Zn_5 on clean β-Si₃N₄(0001), most stable configuration found, no reaction with the surface; r2SCAN+rVV10 (remark: this method missed its lab check; the intact adatom is only metastable; the surface is metastable, as it has a lower form); average adatom–adatom binding energy per atom of the cluster, isolated-adatom reference (positive = attractive) 0.17 eV; ΔE for detaching one adatom to infinite separation on the surface 0.20 eV
Mg_4 cluster on monolayer MoSe₂, most stable configuration found, no reaction with the surface; PBEsol (remark: the same calculation in r2SCAN+rVV10 missed its lab check; a larger cell may hold a lower, longer shape); average adatom–adatom binding energy per atom of the cluster, isolated-adatom reference (positive = attractive) 0.38 eV; ΔE for detaching one adatom to infinite separation on the surface 0.47 eV; E_form per atom (vs. bulk metal) 0.90 eV; cohesive energy per atom of the adsorbed cluster, including its bonding to the surface, vs. free atoms (positive = bound) 0.81 eV; fragmentation energy, N → 2 + 2 atoms, both fragments adsorbed 0.78 eV
a 4-atom Bi cluster on bare RuO2(110), lowest form found, unreacted with the surface; PBEsol (remark: the same calculation in r2SCAN+rVV10 missed its lab check; the slab's magnetism may be an artefact); average adatom–adatom binding energy per atom of the cluster, isolated-adatom reference (positive = attractive) 0.48 eV; ΔE for detaching one adatom to infinite separation on the surface 0.45 eV; cohesive energy per atom of the adsorbed cluster, including its bonding to the surface, vs. free atoms (positive = bound) 3.21 eV; fragmentation energy, N → 2 + 2 atoms, both fragments adsorbed 0.09 eV
titanium cluster (n = 4) on a bare monoclinic-phase HfO₂(1̄11) substrate, most stable configuration found, no reaction with the surface; PBEsol (remark: the same calculation in r2SCAN+rVV10 missed its lab check; rests on an intact structure that is metastable against reacting with the surface); average adatom–adatom binding energy per atom of the cluster, isolated-adatom reference (positive = attractive) 1.27 eV; ΔE for detaching one adatom to infinite separation on the surface 1.62 eV; fragmentation energy, N → 2 + 2 atoms, both fragments adsorbed 2.61 eV